Computed values

monoclinic ordered Mg₀.₂₅Zn₀.₇₅Se₀.₅Te₀.₅ (space group Pm) | r2SCAN meta-GGA | density: 4.951 g/cc | avg. NN distance r_NN: 2.524 Å | lattice parameter along the a axis: 5.935 Å | lattice parameter b: 4.210 Å | lattice constant c: 8.505 Å | lattice parameter β (conventional cell): 90.14 deg
monoclinic In₃ScAl₂N₆ (space group Cm) | DFT (PBE) | density: 5.264 g/cc | avg. NN distance r_NN: 2.003 Å | lattice parameter along the a axis: 12.56 Å | lattice parameter b: 3.407 Å | lattice constant c: 8.056 Å | lattice parameter β (conventional cell): 105.2 deg
rhombohedral ZrSi₂N₄ (space group R3m) | DFT (PBEsol) (remark: doubtful) | density: 4.682 g/cc | lattice constant c: 15.15 Å
monoclinic CoCl₂ (space group C2/m) | rVV10 | density: 3.476 g/cc | avg. NN distance r_NN: 2.451 Å | lattice parameter along the a axis: 6.220 Å | lattice parameter b: 3.564 Å | lattice constant c: 5.594 Å | lattice parameter β (conventional cell): 90.07 deg [experimental value: CoCl2 (CdCl2 type, R-3m): density = 3.356 g/cm³]
tetragonal PbSrHf₂O₆ (space group P4/mmm) | DFT (PBEsol) | density: 9.002 g/cc | avg. NN distance r_NN: 2.216 Å | lattice parameter along the a axis: 4.100 Å | lattice constant c: 8.205 Å | mean bond length between the Pb site and its 12 nearest neighbours: 2.922 Å
CoAl2O4 (space group Fd-3m), -2.4% uniaxial strain along [110] | DFT-LDA | density: 4.619 g/cc | avg. NN distance r_NN: 1.893 Å | minimum distance from O to its nearest neighbors: 1.882 Å | d_max from O to its first coordination shell: 1.919 Å | mean transverse strain ε_trans: 0.722 % [experimental value: unstrained CoAl2O4 (cubic, Fd-3m): density = 4.37 g/cm³]
tetragonal ordered Sr₀.₅Ca₀.₅TaO₃ (space group P4/mmm) | DFT (PBE) | density: 7.364 g/cc | avg. NN distance r_NN: 2.182 Å | lattice parameter along the a axis: 4.042 Å | lattice constant c: 8.083 Å | mean bond length between the Ta site and its 6 nearest neighbours: 2.021 Å
hexagonal NbMoSe₂S₂ (space group P-6m2) | PBE+D3(BJ) | density: 5.953 g/cc | avg. NN distance r_NN: 2.498 Å | lattice parameter along the a axis: 3.276 Å | lattice constant c: 12.33 Å | mean bond length between the Nb site and its 6 nearest neighbours: 2.567 Å
SrAl2Ag (space group P4/mmm) | DFT (PBEsol) | density: 4.863 g/cc | avg. NN distance r_NN: 2.912 Å | lattice parameter along the a axis: 3.314 Å | lattice constant c: 7.754 Å | mean bond length between the Al site and its 13 nearest neighbours: 3.133 Å
monoclinic BiVAs₂Cl₂ (space group Pm) | PBE+D3(BJ) | density: 5.614 g/cc | avg. NN distance r_NN: 2.490 Å | lattice parameter along the a axis: 6.102 Å | lattice parameter b: 3.495 Å | lattice constant c: 6.667 Å | lattice parameter β (conventional cell): 90.91 deg
cubic BaPbTi₂O₆ (space group Fm-3m) | DFT (PBE) | density: 6.968 g/cc | avg. NN distance r_NN: 2.164 Å | lattice parameter along the a axis: 7.996 Å | mean bond length between the Pb site and its 12 nearest neighbours: 2.827 Å
monoclinic Sc₂InGaSiO₈ (space group Cm) | DFT (PBEsol) | density: 4.851 g/cc | avg. NN distance r_NN: 1.911 Å | lattice parameter along the a axis: 12.02 Å | lattice parameter b: 3.012 Å | lattice constant c: 9.839 Å | lattice parameter β (conventional cell): 124.2 deg
cubic TiF₃ | DFT (PBEsol) | density: 2.925 g/cc | avg. NN distance r_NN: 1.952 Å | lattice parameter along the a axis: 3.905 Å | mean bond length between the Ti site and its 6 nearest neighbours: 1.952 Å [experimental value: TiF3 (R-3c): density = 3 g/cm³ (powder)]
tetragonal SrHg₂PAs (space group P4mm) | r2SCAN meta-GGA | density: 7.007 g/cc | avg. NN distance r_NN: 2.762 Å | lattice parameter along the a axis: 4.454 Å | lattice constant c: 7.105 Å | mean bond length between the Hg site and its 8 nearest neighbours: 2.974 Å
L12 FeNi₃ (space group Pm-3m) | DFT (PBE) | density: 8.662 g/cc | avg. NN distance r_NN: 2.505 Å | lattice parameter along the a axis: 3.543 Å | mean bond length between the Ni site and its 12 nearest neighbours: 2.505 Å [experimental value: a = 3.55 Å (cP4)]
NiCoB2 (space group P21/m) | DFT (PBE) | density: 7.288 g/cc | avg. NN distance r_NN: 1.953 Å | lattice parameter along the a axis: 3.917 Å | lattice parameter b: 2.983 Å | lattice constant c: 5.432 Å | lattice parameter β (conventional cell): 90.88 deg
cubic SrTiO₃ (space group Pm-3m), under biaxial strain of +1.6% in the (001) plane | DFT (PBE) | density: 4.867 g/cc | avg. NN distance r_NN: 2.141 Å | minimum distance from Ti to its nearest neighbors: 1.952 Å | d_max from Ti to its first coordination shell: 2.002 Å | ε_⊥ (normal to the (001) plane): -0.944 % [experimental value: unstrained SrTiO3 (isometric, Pm-3m): density = 5.13 g/cm³ (single crystal)]
Pr3CdC (space group Pm-3m) | DFT (PBE) | density: 7.059 g/cc | avg. NN distance r_NN: 2.734 Å | lattice parameter along the a axis: 5.049 Å | mean bond length between the Cd site and its 12 nearest neighbours: 3.570 Å
tetragonal LaYSc₂O₆ (space group P4/mmm) | DFT (PBE) | density: 5.182 g/cc | avg. NN distance r_NN: 2.189 Å | lattice parameter along the a axis: 5.725 Å | lattice constant c: 4.046 Å | mean bond length between the Sc site and its 6 nearest neighbours: 2.024 Å
tetragonal Sc₂O₂Te (space group I4/mmm) | DFT (PBE) | density: 5.046 g/cc | avg. NN distance r_NN: 2.342 Å | lattice parameter along the a axis: 3.727 Å | lattice constant c: 11.82 Å | mean bond length between the Te site and its 22 nearest neighbours: 3.504 Å
cubic ZrCoBi (space group F-43m), under biaxial strain of +1.5% in the (110) plane | r2SCAN meta-GGA | density: 9.902 g/cc | avg. NN distance r_NN: 2.671 Å | minimum distance from Bi to its nearest neighbors: 2.682 Å | d_max from Bi to its first coordination shell: 2.708 Å | ε_⊥ (normal to the (110) plane): -1.169 %
orthorhombic PbSi₂C₂Sn (space group Imm2) | r2SCAN meta-GGA | density: 6.461 g/cc | avg. NN distance r_NN: 2.239 Å | lattice parameter along the a axis: 3.163 Å | lattice parameter b: 12.10 Å | lattice constant c: 5.453 Å | mean bond length between the Pb site and its 2 nearest neighbours: 2.933 Å
Y6InGaC2 (space group Fm-3m) | DFT (PBEsol) | density: 5.446 g/cc | avg. NN distance r_NN: 2.618 Å | lattice parameter along the a axis: 9.672 Å | mean bond length between the In site and its 12 nearest neighbours: 3.420 Å
trigonal ordered AgGaS₀.₅Se₁.₅ (space group P3m1) | PBE+D3(BJ) | density: 5.246 g/cc | avg. NN distance r_NN: 2.407 Å | lattice parameter along the a axis: 4.021 Å | lattice constant c: 14.11 Å | mean bond length between the Ag site and its 4 nearest neighbours: 2.546 Å
trigonal Ga₄Al₂N₃As₃ (space group P3m1) | DFT (PBEsol) | density: 5.063 g/cc | avg. NN distance r_NN: 2.125 Å | lattice parameter along the a axis: 3.582 Å | lattice constant c: 17.70 Å | d_avg (Ga site to first-shell neighbours): 2.151 Å
orthorhombic Ag₃P (space group Pmm2) | r2SCAN meta-GGA | density: 8.613 g/cc | avg. NN distance r_NN: 2.801 Å | lattice parameter along the a axis: 2.895 Å | lattice parameter b: 4.620 Å | lattice constant c: 5.111 Å | mean bond length between the P site and its 12 nearest neighbours: 2.891 Å
cubic CuHf (space group Pm-3m) | DFT (PBEsol) | density: 12.31 g/cc | avg. NN distance r_NN: 2.768 Å | lattice parameter along the a axis: 3.196 Å | mean bond length between the Hf site and its 8 nearest neighbours: 2.768 Å
TaNbMo2 (space group Imm2) | DFT (PBEsol) | density: 11.83 g/cc | avg. NN distance r_NN: 2.735 Å | lattice parameter along the a axis: 3.194 Å | lattice parameter b: 4.488 Å | lattice constant c: 9.124 Å | mean bond length between the Ta site and its 14 nearest neighbours: 2.955 Å
rhombohedral CdMoCl₆ (space group R-3m) | rev-vdW-DF2 | density: 2.751 g/cc | avg. NN distance r_NN: 2.424 Å | lattice parameter along the a axis: 11.60 Å | lattice constant c: 6.547 Å | mean bond length between the Mo site and its 6 nearest neighbours: 2.389 Å
monoclinic Ga₂ScBN₄ (space group Cm) | DFT (PBEsol) | density: 4.952 g/cc | avg. NN distance r_NN: 1.768 Å | lattice parameter along the a axis: 11.26 Å | lattice parameter b: 3.089 Å | lattice constant c: 5.353 Å | lattice parameter β (conventional cell): 115.2 deg
SnC7 (space group P-6m2) | PBE+D3(BJ) | density: 3.410 g/cc | avg. NN distance r_NN: 1.677 Å | lattice parameter along the a axis: 2.905 Å | lattice constant c: 13.52 Å | mean bond length between the Sn site and its 3 nearest neighbours: 1.677 Å
hexagonal Ca₂AsBr (space group P-6m2) | DFT (PBEsol) | density: 3.032 g/cc | avg. NN distance r_NN: 2.896 Å | lattice parameter along the a axis: 5.066 Å | lattice constant c: 5.791 Å | d_avg (Ca site to first-shell neighbours): 2.908 Å